First-principles data

A vacancy on O's site in MgO (Fm-3m) (charge +2, no free-carrier scattering, 1e20 defects/cm³) was studied in HSE06 (partly with r²SCAN force constants) + T-matrix and Boltzmann transport (remark: the same calculation in r2SCAN missed its lab check on dopants that give free carriers; the defect's scattering is probably a little low; a lower structure may have been missed; this charge state may not be the stable one), where its κ_lat at 300 K with boundary scattering (L = 20 nm) equals 16.5 W m-1 K-1, its κ_lat at 300 K with boundary scattering (L = 100 nm) equals 25.8 W m-1 K-1 and its κ_lat at 300 K with boundary scattering (L = 1000 nm) equals 34.9 W m-1 K-1.